We ran DFT (r2SCAN) on F at the Σ3 (111)[1-10] symmetric tilt grain boundary in fcc Al (most stable interstitial site, one solute atom per 0.83 nm²) (remark: this method missed its lab check) and found that its segregation energy from its most stable form, off the lattice sites beside an empty Al site, in bulk Al (negative if bound) is 0.30 eV.